According to r²SCAN+rVV10 shifted to the HSE06 gap, Ba₃InBi₃ (space group Cmce) has a refractive index at 589 nm for light polarized along a of 3.79, a n_b(589 nm) of 3.77 and a refractive index n in the crystallographic c direction at λ = 589 nm of 3.83.
According to r²SCAN+rVV10 shifted to the HSE06 gap, CsTlTe (space group C2/m) has a refractive index at 589 nm at 37° to the c axis of 2.80, a n_b(589 nm) of 3.12 and a n(589 nm) at 20° from the a axis of 3.23.
At the r²SCAN+rVV10 shifted to the HSE06 gap level, RbK₂TaTe₄ (space group I-42m) shows an ordinary refractive index at 589 nm of 2.91 and a refractive index n in the crystallographic c direction at λ = 589 nm of 2.87.
At the r²SCAN shifted to the HSE06 gap level, NaCuMg₂F₈ (space group Cmmm) shows a refractive index at 589 nm for light polarized along a of 1.56, a n_b(589 nm) of 1.57 and a refractive index n in the crystallographic c direction at λ = 589 nm of 1.56.
According to r²SCAN+rVV10 shifted to the HSE06 gap, TiSn₂Se₆ (space group C2/m) has a n_b(589 nm) of 3.00, a refractive index at 589 nm at 12° to the c axis of 2.91 and a n(589 nm) at 26° from the a axis of 3.36.
At the r²SCAN+rVV10 shifted to the HSE06 gap level, GdI₄ (space group C2/m) shows a n_b(589 nm) of 1.98, a refractive index at 589 nm at 32° to the c axis of 2.00 and a n(589 nm) at 20° from the a axis of 2.16.
At the r²SCAN shifted to the HSE06 gap level, Li2YPuO6 (space group R-3) shows an ordinary refractive index at 589 nm of 2.30 and a refractive index n in the crystallographic c direction at λ = 589 nm of 2.25.
At the r²SCAN+rVV10 shifted to the HSE06 gap level, Rb₄CdSb₂ (space group R-3m) shows an ordinary refractive index at 589 nm of 2.58 and a refractive index n in the crystallographic c direction at λ = 589 nm of 3.94.
At the r²SCAN+rVV10 shifted to the HSE06 gap level, BaAg₄Br₆ (space group I-42m) shows an ordinary refractive index at 589 nm of 2.01 and a refractive index n in the crystallographic c direction at λ = 589 nm of 2.08.
At the r²SCAN+rVV10 shifted to the HSE06 gap level, Sn2As2Te5 (space group P-3m1) shows an ordinary refractive index at 589 nm of 4.22 and a refractive index n in the crystallographic c direction at λ = 589 nm of 4.51.
At the r²SCAN shifted to the HSE06 gap + SOC level, K₂Bi₈Se₁₃ (space group C2/m) shows a refractive index at 589 nm at 28° to the c axis of 4.29, a n_b(589 nm) of 4.69 and a n(589 nm) at 26° from the a axis of 4.76.
At the r²SCAN+U shifted to the HSE06 gap level, Yb2Ti(BO3)2 (space group C2/m) shows a refractive index at 589 nm at 25° to the c axis of 2.65, a principal refractive index at 589 nm (11° from b) of 2.67 and a n(589 nm) at 52° from the a axis of 3.01.
According to r²SCAN shifted to the HSE06 gap, Cs(NH₃)NH₂ (space group Pnma) has a refractive index at 589 nm for light polarized along a of 1.63, a n_b(589 nm) of 1.70 and a refractive index n in the crystallographic c direction at λ = 589 nm of 1.63.
According to r²SCAN+rVV10 shifted to the HSE06 gap, OsOF₄ (space group P2₁2₁2₁) has a refractive index at 589 nm for light polarized along a of 2.07, a n_b(589 nm) of 1.92 and a refractive index n in the crystallographic c direction at λ = 589 nm of 1.85.
According to r²SCAN+U shifted to the HSE06 gap, LaCrSeO₆ (space group P-31c) has an ordinary refractive index at 589 nm of 2.05 and a refractive index n in the crystallographic c direction at λ = 589 nm of 1.97.
At the r²SCAN+rVV10 shifted to the HSE06 gap level, BaSrCdAs₂ (space group Cmc2₁) shows a refractive index at 589 nm for light polarized along a of 3.71, a n_b(589 nm) of 3.70 and a refractive index n in the crystallographic c direction at λ = 589 nm of 3.47.
At the r²SCAN shifted to the HSE06 gap level, alpha-YSF (space group P4/nmm) shows an ordinary refractive index at 589 nm of 2.49 and a refractive index n in the crystallographic c direction at λ = 589 nm of 2.25.
According to r²SCAN shifted to the HSE06 gap, Rb₂Pt(OH)₆ (space group R-3) has an ordinary refractive index at 589 nm of 1.75 and a refractive index n in the crystallographic c direction at λ = 589 nm of 1.79.
According to r²SCAN+rVV10 shifted to the HSE06 gap, C₁₂H₂F₈N₂S₄ (space group P2₁/c) has a refractive index at 589 nm normal to the ab plane of 1.86, a n_b(589 nm) of 1.90 and a refractive index at 589 nm for light polarized along a of 2.11.
According to r²SCAN+rVV10 shifted to the HSE06 gap, C₁₂H₂₄MnN₆O₈ (space group P-1) has a n(589 nm) at 24° from the a axis of 1.52, a principal refractive index at 589 nm (11° from b) of 1.68 and a refractive index at 589 nm at 21° to the c axis of 1.78.
At the r²SCAN+rVV10 shifted to the HSE06 gap level, Cs₄HTeCl (space group I4mm) shows an ordinary refractive index at 589 nm of 1.93 and a refractive index n in the crystallographic c direction at λ = 589 nm of 1.94.
According to r²SCAN+rVV10 shifted to the HSE06 gap, C₁₉H₁₄O₂ (space group P-1) has a refractive index at 589 nm at 30° to the c axis of 1.70, a principal refractive index at 589 nm (33° from b) of 1.90 and a principal refractive index at 589 nm (63° from b) of 1.98.
At the r²SCAN shifted to the HSE06 gap level, RbNaAgF₆ (space group C2) shows a refractive index at 589 nm at 33° to the c axis of 1.66, a n_b(589 nm) of 1.69 and a n(589 nm) at 32° from the a axis of 1.77.
At the r²SCAN shifted to the HSE06 gap + SOC level, Sr₂BiInTe₅ (space group Cmc2₁) shows a refractive index at 589 nm for light polarized along a of 3.34, a n_b(589 nm) of 3.87 and a refractive index n in the crystallographic c direction at λ = 589 nm of 4.08.